Relaxed structures from a DFT study of N on O's site near the interface of amorphous Al2O3 on amorphous InGaZn4O7

They can include metastable forms and reference structures, such as a clean host or a free molecule. Learned potentials proposed many of the starting structures, and made any amorphous part.

A periodic cell (Al52Ga11In11NO154Zn44, charge +5), relaxed in r2SCAN:
273
Lattice="11 0 0 0 11 0 0 0 25.5228" pbc="T T T"
Al 3.618 1.34 0.076
O 5.563 3.864 0.212
O 8.601 7.753 0.202
Zn 3.599 4.277 0.267
Zn 0.569 1.299 0.356
Zn 2.241 6.971 0.446
Zn 5.101 8.635 0.428
Ga 6.625 0.479 0.545
Al 10.738 4.58 0.494
Zn 10.528 7.915 0.553
O 6.993 9.709 0.602
In 7.587 5.799 0.735
O 3.204 8.819 0.787
Zn 8.617 2.28 1.449
O 6.024 7.186 1.438
O 2.991 5.588 1.502
O 3.931 1.903 1.719
O 10.402 1.54 1.908
O 6.871 1.34 2.141
O 7.775 3.947 2.113
O 0.896 7.601 2.103
In 7.749 8.424 2.156
In 5.734 3.163 2.324
O 10.883 4.483 2.264
Zn 4.489 6.503 2.403
O 8.695 6.564 2.576
Zn 1.386 5.712 2.668
Zn 2.384 8.9 2.663
Zn 10.714 10.862 2.838
O 9.548 9.319 2.974
O 1.672 10.675 3.023
Ga 3.05 0.943 3.064
Zn 0.337 2.744 3.237
O 4.902 4.851 3.325
Zn 10.502 7.655 3.544
O 3.802 7.885 3.621
In 8.964 4.788 3.669
O 6.958 9.543 3.682
Zn 6.331 0.546 3.831
O 4.414 10.936 3.768
O 2.161 2.4 3.86
O 5.423 2.45 4.417
Zn 5.238 8.96 4.436
O 1.978 5.44 4.502
Ga 8.665 9.973 4.627
In 3.453 3.827 4.652
O 10.306 0.115 4.818
O 10.199 3.328 4.771
Zn 5.752 5.768 4.819
O 0.964 8.348 4.827
O 9.973 6.295 5.049
Zn 2.641 7.268 5.087
Zn 1.068 10.29 5.202
O 7.675 0.409 5.332
O 7.57 5.004 5.28
Zn 4.346 0.603 5.622
O 6.373 7.389 5.563
Zn 9.421 1.561 5.839
In 0.387 4.812 5.768
Ga 8.144 6.844 5.901
O 8.936 8.625 5.857
O 2.494 0.271 6.133
In 6.454 3.252 6.142
O 4.673 4.657 6.072
O 4.988 9.771 6.206
In 10.796 7.934 6.574
O 1.833 3.57 6.691
Zn 1.486 1.665 6.846
O 3.313 7.688 6.831
Zn 6.632 10.765 6.853
O 5.43 1.45 7.057
O 8.177 2.411 7.088
Zn 5.368 8.12 7.196
Zn 2.95 9.61 7.295
O 0.879 9.456 7.417
O 0.602 6.154 7.451
O 10.734 1.455 7.552
O 8.726 6.814 7.724
Zn 4.705 5.112 7.928
O 6.252 3.997 8.213
Zn 2.368 6.809 8.21
Zn 9.673 2.805 8.397
O 6.721 9.587 8.377
Zn 4.184 1.158 8.496
Ga 1.975 3.802 8.532
O 5.609 6.742 8.518
Zn 0.063 10.783 8.515
Zn 6.914 2.219 8.65
Zn 7.316 5.583 8.735
Zn 10.316 5.679 8.921
O 3.818 10.294 8.935
O 2.584 2.113 8.963
O 3.143 5.101 9.074
In 8.267 8.415 9.058
O 8.858 4.423 9.165
O 0.476 3.986 9.54
O 9.505 10.021 9.56
O 5.635 1.35 9.886
O 2.447 7.621 9.917
O 8.568 1.964 9.99
Zn 5.651 10.209 9.979
O 1.069 10.849 10.213
O 10.45 7.047 10.297
O 7.524 6.982 10.394
Zn 5.537 7.288 10.351
Ga 8.511 0.252 10.604
In 2.81 9.588 10.654
Ga 8.438 3.659 10.828
In 1.97 1.617 10.885
Zn 3.516 5.194 10.995
Ga 1.095 7.188 11.028
O 4.744 8.855 11.203
Zn 10.699 9.757 11.237
O 7.142 10.294 11.244
Ga 5.406 2.464 11.283
O 6.664 3.819 11.265
Zn 0.419 4.319 11.471
O 3.772 3.317 11.649
Zn 8.965 6.802 11.702
O 9.571 4.776 11.767
O 3.192 0.322 11.956
O 4.907 6.141 11.964
O 9.611 0.159 12.114
O 1.755 5.719 12.094
O 1.171 8.726 12.054
O 0.613 2.493 12.207
Zn 6.408 5.168 12.63
O 9.313 8.508 12.634
Zn 4.87 7.921 12.888
O 5.556 1.584 12.989
Ga 10.068 1.652 12.995
Zn 7.814 9.72 12.952
O 8.495 2.625 13.087
Al 4.006 0.769 13.416
O 7.934 6.005 13.477
Zn 4.191 3.622 13.6
Zn 10.916 8.547 13.626
Zn 9.189 4.515 13.662
Al 2.156 6.248 13.791
O 3.163 7.711 13.84
Ga 7.018 2.092 14.083
O 6.381 8.459 14.087
Zn 1.331 2.521 14.154
O 3.191 2.058 14.304
O 6.171 3.905 14.269
O 10.818 3.988 14.426
O 4.15 10.245 14.379
O 0.687 6.872 14.529
Al 2.684 9.227 14.539
O 7.102 10.923 14.49
O 10.854 1.263 14.571
O 3.038 4.962 14.647
Al 7.51 7.186 14.702
O 1.053 9.767 14.696
Al 5.786 9.866 15.205
O 9.056 7.66 15.46
Al 0.044 10.898 15.629
O 7.681 1.953 15.861
O 6.455 6.341 15.887
Al 10.644 6.971 15.89
Al 6.252 4.548 15.96
O 9.432 10.264 15.999
Al 7.952 0.195 16.064
Al 10.826 3.82 16.137
Al 3.082 4.029 16.136
O 1.537 3.142 16.247
O 4.76 3.425 16.341
O 4.813 8.258 16.323
O 2.711 8.512 16.358
O 5.395 0.149 16.632
O 10.333 5.455 16.698
N 3.721 7.873 16.742
O 7.036 9.179 16.674
Al 9.046 8.757 17.04
O 0.751 0.424 17.076
O 7.636 4.292 17.054
O 10.911 8.206 17.136
Al 4.925 1.815 17.213
O 9.924 2.909 17.301
Al 1.552 1.835 17.504
Al 6.473 7.521 17.481
Al 8.015 2.519 17.602
O 2.966 4.811 17.714
Al 8.833 5.454 17.671
O 8.201 7.109 17.835
O 7.708 0.378 17.857
O 3.282 1.504 17.889
Al 6.187 10.37 18.116
Al 3.63 6.341 18.231
O 6.201 2.484 18.27
O 5.402 6.322 18.305
Al 1.209 8.628 18.268
O 2.228 7.266 18.65
O 9.187 9.551 18.697
O 2.136 10.017 18.838
O 1.154 2.885 18.87
O 5.756 8.781 18.872
O 8.801 2.088 19.244
Al 10.283 3.112 19.156
O 9.344 4.721 19.213
Al 3.299 0.29 19.256
Al 8.909 0.288 19.325
Al 2.495 4.058 19.328
O 5.088 0.198 19.383
Al 5.792 3.151 19.815
O 0.444 8.543 19.938
O 3.727 5.821 20.05
Al 9.671 8.54 20.013
O 3.971 3.248 20.06
O 1.292 5.189 20.09
Al 5.484 6.004 20.088
O 6.671 4.714 20.184
O 10.602 0.362 20.281
Al 2.18 6.831 20.414
O 8.876 7.062 20.445
Al 8.364 5.358 20.51
Al 1.04 10.231 20.459
Al 4.992 8.695 20.552
O 7.689 10.873 20.59
O 2.387 0.457 20.771
Al 6.066 0.429 21.036
O 10.66 3.092 20.968
O 3.243 8.312 20.988
O 5.848 2.161 21.233
O 5.877 7.267 21.203
Al 0.78 4.329 21.532
O 9.451 9.179 21.646
Al 10.722 1.49 21.733
O 5.233 9.994 21.669
Al 4.142 2.727 21.905
O 2.406 3.744 22.153
O 8.666 5.495 22.223
O 1.935 6.462 22.163
Al 9.022 7.327 22.247
O 0.893 10.1 22.33
Al 8.389 10.507 22.251
O 9.204 1.166 22.542
Al 2.329 0.349 22.589
O 3.941 1.16 22.742
O 4.794 4.161 22.836
Al 3.003 8.088 22.793
Al 3.35 5.3 22.87
O 6.794 0.347 22.97
O 1.063 1.67 22.957
O 10.982 4.653 23.104
O 7.646 7.918 23.088
O 4.242 6.839 23.163
Al 5.993 7.257 23.173
O 10.521 7.477 23.184
Al 10.623 9.305 23.414
Al 5.031 10.55 23.432
O 7.616 3.394 23.451
Al 9.121 4.465 23.531
O 3.217 9.852 23.485
Al 7.873 1.661 23.596
Al 0.851 6.344 23.748
Al 1.622 3.269 23.914
O 8.967 9.957 23.902
Al 6.1 4.226 24.071
O 5.726 8.883 24.106
O 1.955 7.83 24.219
O 2.294 5.088 24.273
O 6.552 5.895 24.256
Al 7.734 8.892 24.621
O 3.084 2.738 24.758
Al 2.12 9.563 25.049
O 5.034 0.398 25.101
O 0.308 9.504 25.095
O 8 1.441 25.303
O 0.453 3.141 25.28
O 9.13 4.667 25.268
O 2.171 0.32 25.509
O 0.322 6.156 25.477

A periodic cell (Al52Ga11In11NO154Zn44, charge +5), relaxed in HSE06:
273
Lattice="11 0 0 0 11 0 0 0 25.5228" pbc="T T T"
Al 3.619 1.335 0.048
O 5.567 3.863 0.197
O 8.608 7.76 0.191
Zn 0.573 1.318 0.298
Zn 3.607 4.278 0.254
Zn 2.235 6.973 0.422
Zn 5.107 8.634 0.396
Ga 6.627 0.476 0.522
Al 10.746 4.596 0.472
Zn 10.536 7.924 0.543
O 6.996 9.708 0.572
In 7.6 5.811 0.722
O 3.204 8.821 0.757
Zn 8.621 2.267 1.428
O 6.024 7.194 1.411
O 2.996 5.601 1.48
O 3.939 1.889 1.692
O 10.423 1.546 1.871
O 6.867 1.333 2.114
O 7.801 3.942 2.093
O 0.9 7.601 2.112
In 7.749 8.421 2.124
O 10.9 4.491 2.238
In 5.771 3.174 2.292
Zn 4.489 6.518 2.385
O 8.647 6.551 2.557
Zn 2.405 8.902 2.624
Zn 1.402 5.713 2.659
Zn 10.698 10.862 2.776
O 9.553 9.31 2.924
Ga 3.063 0.961 3.046
O 1.681 10.681 3.011
Zn 0.341 2.755 3.217
O 4.91 4.858 3.282
Zn 10.518 7.681 3.564
O 3.806 7.897 3.617
O 6.965 9.558 3.625
In 8.972 4.793 3.652
Zn 6.303 0.59 3.838
O 2.181 2.412 3.847
O 4.392 10.981 3.819
O 5.491 2.505 4.358
Zn 5.292 8.931 4.422
O 1.998 5.431 4.499
In 3.489 3.833 4.593
Ga 8.655 9.972 4.574
O 10.293 0.113 4.759
O 10.207 3.337 4.751
Zn 5.779 5.723 4.795
O 0.959 8.365 4.87
O 9.998 6.277 5.013
Zn 2.64 7.284 5.084
Zn 1.076 10.314 5.062
O 7.679 0.397 5.302
O 7.593 5 5.271
O 6.362 7.366 5.524
Zn 4.248 0.462 5.701
Zn 9.399 1.539 5.811
In 0.406 4.802 5.752
O 8.95 8.599 5.763
Ga 8.135 6.845 5.86
O 4.667 4.637 6.048
In 6.431 3.229 6.129
O 2.388 0.18 6.206
O 5.071 9.736 6.185
In 10.764 7.907 6.577
O 1.781 3.546 6.733
Zn 6.636 10.793 6.847
Zn 1.457 1.651 6.9
O 3.272 7.691 6.852
O 5.354 1.45 7.024
O 8.118 2.354 7.07
Zn 5.3 8.093 7.159
O 0.582 6.124 7.438
Zn 2.772 9.553 7.413
O 10.685 1.399 7.553
O 0.798 9.28 7.64
O 8.717 6.862 7.682
Zn 4.718 5.126 7.908
O 6.271 4.017 8.177
Zn 2.32 6.799 8.238
Zn 9.601 2.752 8.36
O 6.765 9.707 8.433
Zn 4.157 1.139 8.514
O 5.633 6.763 8.496
Zn 0.007 10.746 8.549
Ga 1.979 3.801 8.561
Zn 6.865 2.233 8.659
Zn 7.349 5.6 8.688
O 3.785 10.276 8.94
O 2.552 2.1 8.991
Zn 10.372 5.651 8.968
In 8.237 8.433 9.017
O 8.883 4.415 9.124
O 3.168 5.093 9.064
O 0.52 4.016 9.606
O 9.465 10.001 9.613
O 5.594 1.377 9.893
O 8.538 1.964 9.984
O 2.475 7.595 9.957
Zn 5.655 10.237 10.016
O 1.064 10.823 10.229
O 10.488 7.006 10.349
Zn 5.554 7.29 10.341
O 7.549 7.005 10.364
Ga 8.497 0.26 10.633
In 2.812 9.578 10.673
Ga 8.442 3.67 10.787
In 1.929 1.584 10.896
Zn 3.526 5.199 11.005
Ga 1.125 7.181 11.072
O 4.752 8.861 11.199
Ga 5.408 2.468 11.313
O 6.684 3.805 11.272
Zn 10.685 9.735 11.257
O 7.102 10.398 11.33
Zn 0.422 4.32 11.532
O 3.801 3.345 11.683
Zn 8.968 6.818 11.7
O 9.554 4.75 11.767
O 4.94 6.157 11.948
O 3.187 0.332 11.963
O 9.633 0.179 12.107
O 1.773 5.719 12.138
O 1.185 8.727 12.076
O 0.617 2.479 12.23
Zn 6.421 5.16 12.634
O 9.325 8.522 12.649
Zn 4.871 7.925 12.888
O 5.546 1.594 13.017
Ga 10.066 1.648 13.024
Zn 7.814 9.72 12.97
O 8.495 2.604 13.143
Al 3.998 0.773 13.427
O 7.94 6.018 13.484
Zn 4.191 3.615 13.629
Zn 10.93 8.544 13.648
Zn 9.169 4.492 13.661
Al 2.167 6.251 13.827
O 3.172 7.713 13.863
Ga 7.013 2.078 14.113
O 6.388 8.464 14.098
Zn 1.328 2.511 14.178
O 3.188 2.053 14.324
O 6.176 3.907 14.285
O 10.813 3.991 14.438
O 4.149 10.247 14.389
O 7.101 10.933 14.518
O 10.86 1.254 14.591
O 0.699 6.879 14.56
Al 2.686 9.228 14.556
O 3.051 4.968 14.678
Al 7.516 7.191 14.714
O 1.06 9.77 14.726
Al 5.79 9.87 15.212
O 9.062 7.665 15.474
Al 0.045 10.899 15.656
O 7.668 1.947 15.895
O 6.462 6.342 15.896
Al 10.647 6.978 15.911
Al 6.255 4.548 15.968
O 9.429 10.271 16.022
Al 7.941 0.191 16.095
Al 10.832 3.833 16.145
Al 3.092 4.025 16.155
O 1.541 3.153 16.262
O 4.804 8.254 16.331
O 4.768 3.421 16.356
O 2.724 8.512 16.377
O 5.393 0.147 16.645
O 10.334 5.462 16.709
O 7.032 9.175 16.679
N 3.725 7.886 16.753
O 0.751 0.438 17.095
O 7.639 4.298 17.057
Al 9.046 8.759 17.05
Al 4.935 1.812 17.233
O 10.913 8.209 17.153
O 9.927 2.93 17.307
Al 1.555 1.844 17.513
Al 6.478 7.521 17.481
Al 8.018 2.536 17.61
O 2.978 4.811 17.728
Al 8.835 5.455 17.675
O 8.202 7.109 17.843
O 7.694 0.361 17.88
O 3.284 1.51 17.898
Al 6.18 10.365 18.123
Al 3.633 6.34 18.245
O 6.208 2.493 18.285
O 5.403 6.33 18.308
Al 1.211 8.626 18.285
O 2.229 7.262 18.659
O 9.188 9.551 18.704
O 2.135 10.017 18.845
O 1.157 2.891 18.877
O 5.752 8.781 18.875
O 8.811 2.082 19.231
Al 10.285 3.113 19.154
O 9.338 4.719 19.217
Al 3.296 0.29 19.258
Al 8.906 0.285 19.326
Al 2.501 4.054 19.332
O 5.083 0.202 19.382
Al 5.791 3.161 19.824
O 0.445 8.553 19.944
Al 9.677 8.546 20.016
O 3.975 3.255 20.069
O 1.307 5.186 20.093
O 3.74 5.825 20.054
Al 5.492 6.017 20.087
O 6.671 4.724 20.187
O 10.597 0.363 20.28
Al 2.198 6.824 20.415
O 8.889 7.065 20.445
Al 8.366 5.368 20.508
Al 1.036 10.241 20.456
Al 4.998 8.698 20.551
O 7.691 10.877 20.593
O 2.381 0.463 20.767
Al 6.069 0.435 21.032
O 10.662 3.092 20.964
O 3.256 8.307 20.984
O 5.847 2.164 21.234
O 5.886 7.275 21.201
Al 0.784 4.324 21.525
O 9.45 9.182 21.645
Al 10.726 1.488 21.727
O 5.234 10.004 21.658
Al 4.144 2.729 21.906
O 2.41 3.747 22.149
O 8.665 5.501 22.217
O 1.948 6.462 22.156
Al 9.027 7.331 22.242
Al 8.395 10.516 22.246
O 0.887 10.12 22.325
O 9.208 1.17 22.537
Al 2.326 0.356 22.581
O 3.936 1.163 22.737
O 4.795 4.159 22.838
Al 3.019 8.084 22.782
O 1.063 1.68 22.949
Al 3.353 5.301 22.86
O 6.798 0.352 22.959
O 10.984 4.667 23.086
O 7.652 7.914 23.087
O 4.251 6.833 23.154
Al 6 7.257 23.164
O 10.529 7.482 23.168
O 7.625 3.401 23.447
Al 10.626 9.305 23.398
Al 5.03 10.55 23.416
Al 9.126 4.476 23.522
O 3.218 9.852 23.463
Al 7.874 1.667 23.58
Al 0.856 6.349 23.727
Al 1.628 3.283 23.898
O 8.973 9.96 23.89
Al 6.107 4.23 24.064
O 5.724 8.884 24.078
O 1.96 7.835 24.194
O 2.297 5.093 24.26
O 6.557 5.897 24.253
Al 7.744 8.893 24.607
O 3.074 2.74 24.755
Al 2.123 9.564 25.017
O 5.035 0.394 25.082
O 0.315 9.501 25.076
O 0.448 3.16 25.25
O 7.998 1.439 25.282
O 9.138 4.689 25.253
O 2.171 0.319 25.478
O 0.331 6.17 25.458
